First-principles data

* diamond cubic Si (space group Fd-3m), Pt on Si's site next to Zn on Si's site, charge -1, spin 1/2, about Cs symmetry, nucleus: Si with 4 Si at 2.35 to 2.36 Å, 5.9 Å from the atom with the most spin, mean of 2 alike: r²SCAN on HSE06 geometries (remark: sensitive to the k-mesh; the isotropic part lacks core polarization) isotropic ²⁹Si hyperfine coupling a -28.4 MHz, axial ²⁹Si hyperfine coupling b (A∥ = a + 2b) -3.59 MHz